Task: estimate the SCAN result for a freestanding sheet of In2Ga2S3Se (Cm, #8) (2L) (remark: doubtful).
Answer: ionization potential (IP) 6.26 eV

Q: What does DFT-LDA give for a freestanding sheet of InSbS (C2/m, #12) (4L)?
A: The ionization potential (IP) is 5.23 eV.

Task: estimate the r2SCAN+D4 result for the (100) surface of Ca2B2SiO7 (P-421m) (3.5 Å film).
Answer: ionization potential (IP) 6.19 eV

Task: estimate the r²SCAN result for the (11-20) surface of V2SnO6 (P-31m) (7.3 Å film).
Answer: ionization potential (IP) 6.30 eV

Q: What does TASK give for a (100) slab of thallium(I) hexafluoroantimonate (C2/m, #12) (7.6 Å thick)?
A: The ionization potential (IP) is 9.40 eV.

Task: estimate the HSE06@PBE result for a (100) slab of Ga5P3As2 (C2, #5) (17.5 Å thick).
Answer: ionization potential (IP) 5.09 eV

Task: estimate the r²SCAN result for a (010) thin film of Rb2AgNbS4 (thickness ≈ 14 Å, Se substituted for the outermost S).
Answer: ionization potential (IP) 5.05 eV

Q: What does DFT-LDA give for a (11-20) thin film of potassium hexafluoroiridate(V) (around 8 Å in thickness, indices relative to the ordered structure's axes, outermost F exchanged for Br)?
A: The ionization potential (IP) is 6.06 eV.

Q: What does rev-vdW-DF2 give for a sheet of Cu2CrSe4 (P-42m) (2 layers)?
A: The ionization potential (IP) is 5.07 eV.

Task: estimate the r2SCAN+D3(BJ)-ATM result for a (100) slab of InAl4P5 (I-4, #82) (4.4 Å thick).
Answer: ionization potential (IP) 5.87 eV

Task: estimate the vdW-DF-C09 result for a (110) slab of Rb2PdF3Br (Amm2, #38) (7.2 Å thick) (remark: doubtful: the cells may differ in a second way, such as a distortion that only some of them made, so their differences needn't come from the stated change).
Answer: ionization potential (IP) 4.84 eV

Q: What does r2SCAN+D3(BJ)-ATM give for a (100) slab of Cu2HfS3 (P21/m, #11) (6.0 Å thick)?
A: The ionization potential (IP) is 4.98 eV.

Task: estimate the GGA-PBEsol result for the (11-20) surface of SrGeF6 (R-3m) (7.1 Å film).
Answer: ionization potential (IP) 9.46 eV

Task: estimate the GGA-PBEsol result for a (001) slab of SrSnF6 (Fm-3m, #225) (17.5 Å thick).
Answer: ionization potential (IP) 9.11 eV

Q: What does r²SCAN give for a (11-20) slab of rubidium calcium trichloride (R3c, #161) (7.5 Å thick)?
A: The ionization potential (IP) is 7.37 eV.

Q: What does HSE give for a mercury-on-gallium substitution (site 2 of 6) in a sheet of Ga6Te5Se (1 out of 18) (remark: doubtful)?
A: The ionization potential (IP) is 5.46 eV.